## amorphous InGaZnO₄ quenched at 270 K/ps, O atom (bonded to 1 In, 1 Ga and 2 Zn at 1.86 to 2.26 Å), no defects, quench #8
HSE06 on r2SCAN geometries results
remark: such values missed their lab check; a learned potential made the glass
quadrupole coupling C_Q of ¹⁷O: 1.98 MHz